Simulation summary

Formula; Case; Theory; Remark; Result
amorphous phase of InGaZnO4; reaction In-O + H2 → In-H + H-O of one molecule with one In-O bond, at one 2.2 Å bond picked for a low transition state, with the attacked In bonded to 5 O, and the leaving O to 2 Zn and 2 In at angles of 103°, 104° and 105° to the bond, before the molecule comes; r²SCAN+rVV10; a learned potential made the glass; "Bader charge on the attacked In atom 1.90 e; leaving O Bader charge -1.26 e"
amorphous phase of In2O3; reaction In-O + NH3 → In-NH2 + H-O of one molecule with one In-O bond, at one 2.21 Å bond picked for a low transition state, with the attacked In bonded to 5 O, and the leaving O to 4 In at angles of 86°, 94° and 146° to the bond, in the product; r²SCAN+rVV10; "a learned potential made the glass; other bonds change too"; "Bader charge on the attacked In atom 1.87 e; leaving O Bader charge -1.34 e; AIM charge on the nitrogen atom from the reactant molecule -1.37 e; Bader charge of the transferred hydrogen 0.63 e"